Computed values

Compound	Symmetry	Functional	Remark	Energy of mixing ΔE_mix (reference states: SiC and SiGe, both in space group P63mc) [meV atom⁻¹]
Si4Ge3C	P3m1, no. 156	rev-vdW-DF2	doubtful: it includes the strain energy of another functional's geometry	328.4
Si4GeC3	P3m1, no. 156	SevenNet-l3i5 (machine-learned potential)	doubtful: it relaxed to a cell whose proportions differ from the given one's by over 8%	179.4